compound & system & functional & result \\
\hline
transition state of the gas-phase reaction Ru(C2H5)Cp(CO)2 + Si(O)(OSiH3)2 → Ru(OSi(OSiH3)2(CH2CH3))Cp(CO)2 & singlet path, step 1 of 2; second reactant: a molecular model of a silanone, which is an Si=O; surface modeled: silica & ωB97X-D3(BJ) & Ru-C distance (bond that the reaction breaks) 2.20 Å; Ru-C Mayer bond order (bond that the reaction breaks) 0.69; Ru-O distance (bond that the reaction forms) 3.23 Å; Ru-O Mayer bond order (bond that the reaction forms) 0.04; Si-C distance (bond that the reaction forms) 2.31 Å; Si-C Mayer bond order (bond that the reaction forms) 0.30 \\
intermediate of the gas-phase reaction RuCp2 + Si(NH2)(OSiH3)3 → Ru(NH2)Cp + Si(OSiH3)3(cyclo[CHCHCHCHCH]) & singlet, with both the old and the new bonds; second reactant: a molecular model of an amino group on oxide; surface modeled: silicon oxynitride & ωB97X-D3(BJ) & Ru-C distance (bond that the reaction breaks) 2.14 Å; Ru-C Mayer bond order (bond that the reaction breaks) 2.35; Si-N distance (bond that the reaction breaks) 1.94 Å; Si-N Mayer bond order (bond that the reaction breaks) 0.86; Ru-N distance (bond that the reaction forms) 2.11 Å; Ru-N Mayer bond order (bond that the reaction forms) 0.63 \\
the transition state of the gas-phase protolysis RuCp2 + CH3C(O)OH → Ru(CH3C(O)O)Cp + CpH & singlet path & ωB97X-D3(BJ) & Ru-C distance (breaking bond) 2.19 Å; Ru-C Mayer bond order (breaking bond) 2.12; H-O distance (breaking bond) 1.80 Å; H-O Mayer bond order (breaking bond) 0.08; Ru-O distance (forming bond) 2.91 Å; Ru-O Mayer bond order (forming bond) 0.15 \\
the gas-phase reaction Ru(cyclo[CHCHCHCHN])(EtCp) + SiH(OSiH3)3 → RuH(cyclo[CHCHCHCHN]) + Si(OSiH3)3(cyclo[C(CH2CH3)CHCHCHCH]) & second reactant: a molecular model of a hydride; surface modeled: silica & ωB97X-D3(BJ) & Ru-C distance (reacting bond in the first reactant) 2.16 Å; Ru-C Mayer bond order (reacting bond in the first reactant) 2.51; Hirshfeld charge on the Ru in the first reactant 0.31 e; Si-H distance (reacting bond in the second reactant) 1.47 Å; Si-H Mayer bond order (reacting bond in the second reactant) 0.97; Hirshfeld charge on the Si at the reaction site in the second reactant 0.56 e \\